{"compound": "amorphous InGaZnO4 (cooled at 270 K/ps)", "system": "O atom (bonded to 2 In and 1 Ga at 1.92 to 2.12 Å), defect-free, quenched sample 8", "method": "HSE06 on r2SCAN geometries", "remark": "such values missed their lab check; a learned potential made the glass", "C_Q (e²qQ/h) of ¹⁷O [MHz]": 5.72}